DFT results

Hf₅Rh₆Pd in No. 71 was studied in r2SCAN, where its states at Fermi level with spin-orbit coupling equals 0.45 per eV per atom.

La₃Pd₂Au in No. 167 was studied in r2SCAN, where its states at Fermi level with spin-orbit coupling equals 0.91 per eV per atom.

Ta₆Mn₅Fe in No. 71 was studied in r2SCAN, where its states at Fermi level with spin-orbit coupling equals 0.46 per eV per atom and its cohesive energy with spin-orbit coupling equals 5.60 eV/atom.

Within r2SCAN, Pd5AlSb in P4/mmm is found to have a states at Fermi level with spin-orbit coupling of 0.15 per eV per atom.

Within r2SCAN, Hf3Pd2CuZn3 in P-62m is found to have a states at Fermi level with spin-orbit coupling of 0.69 per eV per atom.

La₄SiSb₂ in No. 122 was studied in r²SCAN+rVV10, where its states at Fermi level with spin-orbit coupling equals 0.93 per eV per atom.

Within r2SCAN, SrTiNbIr₂ in No. 119 is found to have a states at Fermi level with spin-orbit coupling of 0.62 per eV per atom.

Hf₃Pd₂Cu₂As₄ in No. 6 was studied in r2SCAN, where its states at Fermi level with spin-orbit coupling equals 0.37 per eV per atom.

Pu2Rh3As in R-3m was studied in r2SCAN, where its states at Fermi level with spin-orbit coupling equals 0.81 per eV per atom.

La₂Pd₄Sb₃P in No. 115 was studied in r2SCAN, where its states at Fermi level with spin-orbit coupling equals 0.33 per eV per atom.

Ca₃PaZr₂P₆ in No. 12 was studied in r2SCAN, where its states at Fermi level with spin-orbit coupling equals 0.31 per eV per atom.

Within r²SCAN+rVV10, La₂InSb in No. 63 is found to have a states at Fermi level with spin-orbit coupling of 0.45 per eV per atom.

Tl₂CuMn₂Se₆ in No. 12 was studied in r2SCAN, where its states at Fermi level with spin-orbit coupling equals 0.39 per eV per atom.

Within r2SCAN, La8PdSn2 in C2/m is found to have a states at Fermi level with spin-orbit coupling of 0.92 per eV per atom.

CaBiMgO₄ in No. 74 was studied in r2SCAN, where its states at Fermi level with spin-orbit coupling equals 0.23 per eV per atom.

Hf₄NiRu₃ in No. 47 was studied in r2SCAN, where its states at Fermi level with spin-orbit coupling equals 0.29 per eV per atom and its cohesive energy with spin-orbit coupling equals 6.60 eV/atom.